When orthorhombic RhBa in Cmcm is calculated with DFT-r2SCAN, the 450 nm reflectance is 50 %, the 550 nm reflectance is 49 %, the 633 nm reflectance is 48 % and the 650 nm reflectance is 48 %.
We ran DFT-r2SCAN on C15 ZrMo2 in Fd-3m and found that its 450 nm reflectance is 63 %, its 550 nm reflectance is 65 %, its 633 nm reflectance is 64 % and its 650 nm reflectance is 64 %.
We ran DFT-r2SCAN on hexagonal Ga<sub>6</sub>La<sub>2</sub>Ca in P6/mmm and found that its 450 nm reflectance is 44 %, its 550 nm reflectance is 43 %, its 633 nm reflectance is 45 % and its 650 nm reflectance is 46 %.
We ran DFT-r2SCAN on Sr5Al5Ge in P-6m2 and found that its 450 nm reflectance is 51 %, its 550 nm reflectance is 54 %, its 633 nm reflectance is 54 % and its 650 nm reflectance is 54 %.
We ran DFT-r2SCAN on tetragonal AlPt<sub>4</sub>Sr<sub>2</sub>Si<sub>3</sub> in P-4m2 and found that its 450 nm reflectance is 49 %, its 550 nm reflectance is 58 %, its 633 nm reflectance is 61 % and its 650 nm reflectance is 62 %.
We ran DFT-r2SCAN on orthorhombic AuNiSr<sub>2</sub> in Amm2 and found that its 450 nm reflectance is 52 %, its 550 nm reflectance is 50 %, its 633 nm reflectance is 51 % and its 650 nm reflectance is 50 %.
We ran DFT-r2SCAN on cubic CdNaFr<sub>2</sub>F<sub>6</sub> in Fm-3m and found that its 450 nm reflectance is 1 %, its 550 nm reflectance is 25 %, its 633 nm reflectance is 29 % and its 650 nm reflectance is 30 %.
We ran DFT-r2SCAN on cubic Al<sub>7</sub>Ni<sub>16</sub>Zr<sub>6</sub> in Fm-3m and found that its 450 nm reflectance is 55 %, its 550 nm reflectance is 56 %, its 633 nm reflectance is 62 % and its 650 nm reflectance is 61 %.
When Zr7Ir2Te2 in Imm2 is calculated with DFT-r2SCAN, the 450 nm reflectance is 47 %, the 550 nm reflectance is 49 %, the 633 nm reflectance is 51 % and the 650 nm reflectance is 51 %.
When monoclinic ScCa<sub>2</sub>SrSe<sub>4</sub> in P2/m is calculated with r2SCAN+rVV10, the 450 nm reflectance is 17 %, the 550 nm reflectance is 11 %, the 633 nm reflectance is 9 % and the 650 nm reflectance is 9 %.
We ran DFT-r2SCAN on pyrite-type osmium dioxide and found that its 450 nm reflectance is 52 %, its 550 nm reflectance is 79 %, its 633 nm reflectance is 77 % and its 650 nm reflectance is 78 %.
When tetragonal ZnPdIrTi in I-4m2 is calculated with DFT-r2SCAN, the 450 nm reflectance is 53 %, the 550 nm reflectance is 53 %, the 633 nm reflectance is 53 % and the 650 nm reflectance is 53 %.
We ran DFT-r2SCAN on hexagonal CoZr<sub>2</sub>PTe in P6<sub>3</sub>/mmc and found that its 450 nm reflectance is 51 %, its 550 nm reflectance is 45 %, its 633 nm reflectance is 43 % and its 650 nm reflectance is 44 %.
When orthorhombic GaPtNd in Pnma is calculated with DFT-r2SCAN, the 450 nm reflectance is 45 %, the 550 nm reflectance is 48 %, the 633 nm reflectance is 56 % and the 650 nm reflectance is 58 %.
We ran DFT-r2SCAN on monoclinic Al<sub>7</sub>Zn<sub>4</sub>Ca<sub>3</sub> in C2/m and found that its 450 nm reflectance is 65 %, its 550 nm reflectance is 62 %, its 633 nm reflectance is 61 % and its 650 nm reflectance is 62 %.
When monoclinic Ni<sub>2</sub>Zr<sub>6</sub>N in C2/m is calculated with DFT-r2SCAN, the 450 nm reflectance is 49 %, the 550 nm reflectance is 54 %, the 633 nm reflectance is 55 % and the 650 nm reflectance is 56 %.
When orthorhombic GaSm in Cmcm is calculated with DFT-r2SCAN, the 450 nm reflectance is 42 %, the 550 nm reflectance is 43 %, the 633 nm reflectance is 43 % and the 650 nm reflectance is 43 %.
When La2Pd4GeSb3 in P-4m2 is calculated with DFT-r2SCAN, the 450 nm reflectance is 43 %, the 550 nm reflectance is 48 %, the 633 nm reflectance is 48 % and the 650 nm reflectance is 47 %.
When YAlSi in I41md is calculated with DFT-r2SCAN, the 450 nm reflectance is 43 %, the 550 nm reflectance is 54 %, the 633 nm reflectance is 56 % and the 650 nm reflectance is 56 %.
When orthorhombic Zn<sub>7</sub>Cu<sub>5</sub>Y in Imm2 is calculated with DFT-r2SCAN, the 450 nm reflectance is 54 %, the 550 nm reflectance is 69 %, the 633 nm reflectance is 73 % and the 650 nm reflectance is 73 %.
We ran DFT-r2SCAN on orthorhombic AlGaSrBa in Amm2 and found that its 450 nm reflectance is 38 %, its 550 nm reflectance is 40 %, its 633 nm reflectance is 43 % and its 650 nm reflectance is 43 %.
We ran DFT-r2SCAN on Y2NiRu in Amm2 and found that its 450 nm reflectance is 55 %, its 550 nm reflectance is 57 %, its 633 nm reflectance is 56 % and its 650 nm reflectance is 56 %.
When TbB4 in P4/mbm is calculated with DFT-r2SCAN, the 450 nm reflectance is 33 %, the 550 nm reflectance is 33 %, the 633 nm reflectance is 40 % and the 650 nm reflectance is 41 %.
When CaNi2Sb in R-3m is calculated with DFT-r2SCAN, the 450 nm reflectance is 45 %, the 550 nm reflectance is 40 %, the 633 nm reflectance is 42 % and the 650 nm reflectance is 43 %.